Simulation summary

| Formula | Symmetry | Functional | Theoretical band gap [eV] |
|---|---|---|---|
| YGaAlN3 | P21 | HSE06@PBE | 3.73 |